DFT results

cubic NbRuSb(110)/cubic GaSb(110) by r²SCAN+rVV10 with HSE06 band edges => hole barrier from the film into the substrate -0.0121 eV, electron barrier from the substrate into the film 0.367 eV
tetragonal TmOI(001)/monoclinic TaON(111) by r²SCAN+rVV10 with HSE06 band edges (remark: 4f levels left out) => hole barrier from the film into the substrate 0.305 eV, electron barrier from the substrate into the film 1.24 eV
I4/mmm Sr2TiO4(001) on P63/mmc WSe2(0001) by r²SCAN+rVV10 => work of separation per unit area 0.421 J m-2, d_min (film–substrate) 3.29 Å, interface dipole -0.459 eV
AlB2-type ThNi2(10-11) deposited on SiC(110) (F-43m) by r²SCAN+rVV10 (remark: this method failed a lab check: work of separation) => work of separation per unit area 3.24 J m-2
MgHgSe2 (I-42d) by r²SCAN, without spin-orbit coupling, averaged at 300 K, over all directions => average hole effective mass 1.03 mₑ
trigonal SrMg2As2(0001) deposited on TiO2(100) (P4_2/mnm) by r²SCAN+rVV10 => work of separation per unit area 0.718 J m-2, d_min (film–substrate) 2.04 Å, interface dipole -1.26 eV
bcc Nb(110) deposited on tetragonal CuBSe2(110) by r²SCAN+rVV10 with HSE06 band edges (remark: this method failed a lab check: a barrier's change between two metals on one substrate) => n-SBH 1.25 eV, p-SBH 1.10 eV
bcc K(100) deposited on M'-GdTaO4(001) by r²SCAN+rVV10 => d_min (film–substrate) 2.71 Å, interface dipole -1.05 eV
ferroelectric orthorhombic ZrO2(100) deposited on tetragonal Cu2ZnGeS4(001) by r²SCAN+rVV10 => work of separation per unit area 0.977 J m-2, d_min (film–substrate) 2.00 Å, interface dipole -0.235 eV
β-W(110) deposited on cubic MgTe2(110), fit 2 by r²SCAN+rVV10 => d_min (film–substrate) 2.71 Å, interface dipole -0.388 eV
cubic GaSb(110) deposited on rhombohedral AlF3(11-20) by r²SCAN+rVV10 => work of separation per unit area 0.429 J m-2, d_min (film–substrate) 2.01 Å, interface dipole -1.65 eV
CsCl-type ThTe(110) deposited on fergusonite GdNbO4(010) by r²SCAN+rVV10 (remark: this method failed a lab check: work of separation) => work of separation per unit area 1.14 J m-2
WC-type MoP(0001) deposited on tetragonal MnPd(110) by r²SCAN+rVV10 => work of separation per unit area 4.09 J m-2, d_min (film–substrate) 2.59 Å, CPD -0.00127 eV
Ba3Mo2O9 (#167) by DFT-r2SCAN => heat of formation -2.80 eV/atom
hexagonal Laves phase VBe2 by DFT-r2SCAN => heat of formation -0.25 eV/atom
Sr2PdSn6 (#64) by DFT-PBEsol => shear modulus of elasticity 27 GPa, elastic modulus 69 GPa
tetragonal BiOBr(001) deposited on tetragonal BaTiO3(100) by r²SCAN+rVV10 => work of separation per unit area 0.491 J m-2, d_min (film–substrate) 2.87 Å, interface dipole -0.833 eV
Y(0001) bonded to SrF2(111) by r²SCAN+rVV10 => equilibrium interfacial distance d0 2.37 Å
fcc Al(100) deposited on monoclinic TaON(11-1) by r²SCAN+rVV10 => d_min (film–substrate) 1.76 Å, interface dipole -0.154 eV
rock-salt InTe(110) deposited on cubic Y3Al5O12(110) by r²SCAN+rVV10 with HSE06 band edges (remark: this method failed a lab check: a barrier's change between two metals on one substrate) => n-SBH 2.65 eV, p-SBH 3.60 eV
PbTiO3/K0.5Ag0.5Ta0.75Sb0.25O3 heterojunction on K0.5Ag0.5Ta0.75Sb0.25O3(001) by a dielectric-dependent hybrid with spin–orbit coupling => hole barrier from the first layer into the second layer 1.10 eV, calculated bandgap of the first layer 2.44 eV, calculated bandgap of the second layer 3.87 eV
MoSi2-type TaNi2(001) deposited on hexagonal Mg(10-10) by r²SCAN+rVV10 => work of separation per unit area 3.18 J m-2, d_min (film–substrate) 2.61 Å, CPD 1.64 eV
GaAs/In0.4375Al0.125Ga0.4375P heterojunction on GaAs(110) by HSE06 with spin–orbit coupling => electron barrier from the first layer into the second layer 0.279 eV, hole barrier from the first layer into the second layer 0.537 eV, calculated bandgap of the first layer 1.30 eV, calculated bandgap of the second layer 2.12 eV
Bi(0001) bonded to tetragonal zirconia-type HfO2(001) by r²SCAN+rVV10 (remark: this method failed a lab check: a work of adhesion's change between two substrates) => interface separation energy 0.380 J m-2, work of adhesion (lesser of the work of separation and twice the metal surface energy) 0.383 J m-2
orthorhombic BaZnOS(110) deposited on SiC(110) (F-43m) by r²SCAN+rVV10 => work of separation per unit area 3.10 J m-2, d_min (film–substrate) 1.65 Å, interface dipole -1.46 eV
P63/mmc BN(0001) on F-43m GaP(110) by r²SCAN+rVV10 => work of separation per unit area 0.262 J m-2, d_min (film–substrate) 3.40 Å, interface dipole -0.240 eV
cubic PrN(100)/monoclinic BiVO4(010) by r²SCAN+rVV10 with HSE06 band edges (remark: 4f levels left out) => hole barrier from the film into the substrate 2.94 eV, electron barrier from the substrate into the film 0.215 eV
cubic Ca3SnO(100) deposited on cubic YN(100) by r²SCAN+rVV10 => work of separation per unit area 1.14 J m-2, d_min (film–substrate) 2.27 Å, interface dipole -0.295 eV
trigonal BaMg2Bi2(0001) deposited on cubic CdSe(111)A, fit 2 by r²SCAN+rVV10 => work of separation per unit area 0.817 J m-2, d_min (film–substrate) 2.71 Å, interface dipole -0.332 eV
hexagonal Nb2AlC(0001) deposited on cubic KZnF3(100) by r²SCAN+rVV10 => d_min (film–substrate) 2.09 Å, interface dipole 1.17 eV
Rh2HfSi (#63) by DFT-r2SCAN => K0 218 GPa
α-BiTaO4(010) deposited on cubic Rb2S(111) by r²SCAN+rVV10 => work of separation per unit area 1.00 J m-2, d_min (film–substrate) 2.56 Å, interface dipole 1.50 eV